Simulation summary

4H-silicon carbide, $\mathrm{As_{Si}}$ by a hydrogen-like model (on r²SCAN's band mass) (remark: a hydrogen-like estimate) → deepest defect level from the nearest band edge (HSE06) 0.05 eV, arsenic donor binding energy below the conduction band edge with the HSE06 hybrid functional 0.05 eV
orthorhombic molybdenum(VI) oxide, $\mathrm{H_{i}}$ by the study of a defect in HSE06 (with r²SCAN+rVV10's lattice and size correction) → deepest defect level from the nearest band edge (HSE06) 1.06 eV, interstitial H donor level below the CBM (HSE06) 1.06 eV, HSE06 defect formation energy of interstitial hydrogen in the +1 charge state (Fermi level at the VBM, H$_{2}$ gas reservoir) -2.25 eV
monoclinic Zn$_{2}$CdS$_{3}$ [Cc], $\mathrm{Br_{S}}$ by a hydrogen-like model (on r²SCAN's band mass) (remark: a hydrogen-like estimate) → deepest defect level from the nearest band edge (HSE06) 0.03 eV, bromine donor binding energy below the conduction band edge with the HSE06 hybrid functional 0.03 eV
triclinic Nb$_{2}$Sr$_{6}$O$_{11}$ [P1], $\mathrm{La_{Sr}}$ by the study of a defect in HSE06 (with r²SCAN's lattice and size correction) → deepest defect level from the nearest band edge (HSE06) 0.77 eV, impurity donor depth below the bottom of the conduction band with the HSE06 hybrid functional 0.77 eV
trigonal Bi$_{4}$As$_{2}$Se$_{3}$ [P$\bar{3}$m1], $\mathrm{Cl_{Se}}$ by a hydrogen-like model (on r²SCAN+rVV10's band mass) (remark: a hydrogen-like estimate) → deepest defect level from the nearest band edge (HSE06) 0.00 eV, chlorine donor binding energy below the conduction band edge with the HSE06 hybrid functional 0.00 eV
monoclinic Al$_{14}$Ca$_{11}$O$_{32}$ [C2], $\mathrm{Si_{Al}}$ by the study of a defect in HSE06 (with r²SCAN's lattice and size correction) → deepest defect level from the nearest band edge (HSE06) 0.19 eV, impurity donor depth below the bottom of the conduction band with the HSE06 hybrid functional 0.19 eV
wolframite-type zinc molybdate, $\mathrm{Al_{Zn}}$ by the study of a defect in HSE06 (with r²SCAN's lattice and size correction) → deepest defect level from the nearest band edge (HSE06) 0.37 eV, aluminum donor binding energy below the conduction band edge with the HSE06 hybrid functional 0.37 eV
monoclinic Sr$_{3}$SbAs [P2$_{1}$/c], $\mathrm{S_{As}}$ by a hydrogen-like model (on r²SCAN+rVV10's band mass) (remark: a hydrogen-like estimate) → deepest defect level from the nearest band edge (HSE06) 0.01 eV, sulfur donor binding energy below the conduction band edge with the HSE06 hybrid functional 0.01 eV
Ba2Y2O5 [C2/m], Zr on Y's site by a hydrogen-like model (on r²SCAN's band mass) (remark: a hydrogen-like estimate) → deepest defect level from the nearest band edge (HSE06) 0.04 eV, zirconium donor binding energy below the conduction band edge with the HSE06 hybrid functional 0.04 eV
orthorhombic ordered In$_{0.5}$Ga$_{0.5}$N [Pmc2$_{1}$], $\mathrm{Zr_{Ga}}$ by a hydrogen-like model (on r²SCAN's band mass) (remark: a hydrogen-like estimate) → deepest defect level from the nearest band edge (HSE06) 0.01 eV, zirconium donor binding energy below the conduction band edge with the HSE06 hybrid functional 0.01 eV
monoclinic W$_{2}$CuTmO$_{8}$ [P2/c], $\mathrm{Ga_{i}}$ by the study of a defect in HSE06 (with r²SCAN's lattice and size correction) (remark: 4f levels left out) → deepest defect level from the nearest band edge (HSE06) 1.10 eV
tetragonal Sn$_{2}$TiO$_{6}$ [P4$_{2}$/mnm], $\mathrm{F_{O}}$ by the study of a defect in HSE06 (with r²SCAN's lattice and size correction) → deepest defect level from the nearest band edge (HSE06) 0.32 eV, impurity donor depth below the bottom of the conduction band with the HSE06 hybrid functional 0.32 eV